Simulation summary

formula & space group & case & functional & result \\
\hline
orthorhombic AcAsSe & Pnma & - & HSE06 & theoretical band gap 1.0 eV \\
monoclinic ZnPtTe$_4$ & P2/m & - & r2SCAN+D4 & magnetic moment 0.0 μ_B/atom \\
hexagonal RuIr & P-6m2 & (10-11) slab & r2SCAN & surface energy σ 2.9 J/m2 \\
orthorhombic CdAlAsS & Pmn2$_1$ & - & r2SCAN & shallow-donor binding energy in the hydrogenic effective-mass approximation 22.6 meV; effective donor Bohr radius a$_D$ 31.9 Å; effective static dielectric constant seen by a point charge 9.9 \\
cubic NaDyO$_2$ & Fd-3m & - & r2SCAN+rVV10, without spin-orbit coupling, averaged at 300 K, over all directions & average effective mass of holes 4.73 m_0 \\
Y10AlGe5 & Amm2 & - & r2SCAN & B$_0$ 71 GPa \\
Cu2VBr5 & I4/m & - & r2SCAN & maximum local moment m$_{max}$ 2.20 μB; μ_0M_s 0.12 T; absolute DOS spin polarization at E$_F$ 100 %; energy by which FM order is favored over the best competing order 42.7 meV per magnetic atom \\
Gd7Ti5O20 & Pmc21 & - & r2SCAN & density 6.37 g/cm^3; E$_{compound}$ − E$_{competing}$ phases 41 meV per atom; cohesive energy 6.96 eV atom⁻¹ \\
tetragonal W$_5$OsSi$_2$ & P4mm & - & LDA & magnetic moment 0.0 μ_B/atom \\
hexagonal Ti$_2$WSi$_6$ & P6$_2$22 & - & r2SCAN & magnetic moment 0.0 μ_B/atom \\
monoclinic Ni$_4$TlPb$_4$Bi$_8$ & Pm & - & r2SCAN & density 10.00 g/cm^3; E$_{compound}$ − E$_{competing}$ phases 22 meV per atom; cohesive energy 2.96 eV atom⁻¹; density of states at the Fermi level 0.36 per eV per atom \\
tetragonal Cs$_2$La$_2$Ti$_3$O$_{10}$ & I4/mmm & - & r2SCAN+U+rVV10 & shear elastic modulus 55 GPa; Young's modulus of elasticity 137 GPa \\